{"formula": "MnFe4Co4Ni", "sg": "P4mm", "xc": "GGA-PBEsol", "largest local magnetic moment (spin contribution) [μ_B]": 2.295}
{"formula": "Ta5Nb4", "sg": "Fmmm", "case": "-0.75% uniaxial strain along [010]", "xc": "PET-OMAD-S (machine-learned potential)", "volume [A^3/atom]": 17.6}
{"formula": "AlRhRu2", "sg": "P4/mmm", "xc": "DFT-LDA", "volume [A^3/atom]": 13.3}
{"formula": "U2KTe6", "sg": "Immm", "case": "+0.75% axial strain in the [001] direction", "xc": "DFT-LDA", "volume [A^3/atom]": 31.2}
{"formula": "SrMgSn2Se4", "sg": "P2/m", "xc": "r2SCAN meta-GGA", "unit cell dimension a [Å]": 7.342, "unit-cell edge length b [Å]": 4.229, "unit-cell parameter c [Å]": 7.363, "density ρ [g/cc]": 5.118, "avg. NN distance rNN [Å]": 2.936}
{"formula": "GdPdSn", "sg": "P-62m", "xc": "GGA-PBEsol", "E_form [eV/atom]": -0.98}
{"formula": "NbZrCAs", "sg": "P-3m1", "case": "-1.2% (10-10) biaxial strain", "xc": "r2SCAN meta-GGA", "DOS within ~0.4 eV of EF [states/eV per atom]": 0.332, "strain energy per atom [meV atom⁻¹]": 5.213, "average in-plane normal stress (+ tensile, − compressive) [GPa]": -4.633}
{"formula": "Fe5Ge", "sg": "P4/mmm", "xc": "PBEsol+DMFT", "largest paramagnetic-state d-shell local moment at long times [μ_B]": 2.203, "largest instantaneous d-shell magnetic moment [μ_B]": 2.557}
{"formula": "Ni4AuFe2", "sg": "Imm2", "xc": "BEEF-vdW", "computed band-gap energy [eV]": 0.00}
{"formula": "Mn5B2", "sg": "C2/c", "xc": "DFT-LDA", "total magnetic moment per atom [μ_B/atom]": 0.16}
{"formula": "RuCs4O4", "sg": "C2/m", "xc": "rMS-RPBEl", "total magnetic moment per atom [μ_B/atom]": 0.22}
{"formula": "C7H5NTe5", "sg": "P-1", "xc": "r²SCAN+D4", "E_form [eV/atom]": 0.34}